DFT results

At the GGA-PBE level, Al2GaInSb4 (space group P1) (P1 order with 50% unlike pairs) shows an energy measured from that of the Cm ordering with an unlike-pair fraction of 46% of 0.484 meV atom⁻¹.

According to GGA-PBE, Sn2GeSi (space group C2/m) has a heat of formation of 0.11 eV atom⁻¹.

According to optB88-vdW, Pb2Si4C3Ge3 (space group P3m1) has a calculated Eg of 0.00 eV.

According to rev-vdW-DF2, PdHfSe4 (space group P2/m) (+3% biaxial strain in the (100) plane, other dimensions held) (remark: doubtful) has an average DOS within approximately ±0.2 eV of the Fermi level of 0.254 states/eV per atom.

At the GGA-PBEsol level, Sn5Ge (space group Cm) (+1.2% biaxial strain in the (010) plane) shows a distance from Ge to its farthest first-shell neighbor of 2.731 angstrom and a (010) out-of-plane strain of -1.196 %.

At the GGA-PBE level, Ni2Pt2GeSi3 (space group P4mm) (-2% biaxial strain in the (001) plane) shows a (001) out-of-plane strain of 1.736 %.

According to GGA-PBE, Fe2Co3Au3 (space group Pmmm) has a total magnetic moment per atom of 1.36 μB/atom.

At the PBE+D3(BJ) level, orthorhombic Sb2O3 (space group Pccn) (remark: doubtful: it includes the strain energy of another functional's geometry) shows a heat of formation of -1.20 eV atom⁻¹. When it is measured, the formation enthalpy is -708.6 kJ/mol (valentinite, orthorhombic, 298 K).